Cs3Bi2V3O12 (R3c) by r2SCAN => volume per atom 20.9 Å³/atom
Pt6SnTi (Fm-3m) by r2SCAN => volume per atom 15.7 Å³/atom
AlCaMgNaS4 (Pc) by r2SCAN => volume per atom 21.3 Å³/atom
GeInN3Zn (C2221) by r2SCAN+rVV10 => volume per atom 12.6 Å³/atom
Al6HgO14Sr4 (P42/mnm) by r2SCAN => volume per atom 17.0 Å³/atom
InAl2Sb3 (Cc) by r2SCAN+rVV10 => volume per atom 30.8 Å³/atom
NaPrSe3Sn (Imm2) by r2SCAN+rVV10 => volume per atom 27.4 Å³/atom
Bi5Ge2O12 (C2/m) by r2SCAN => volume per atom 13.9 Å³/atom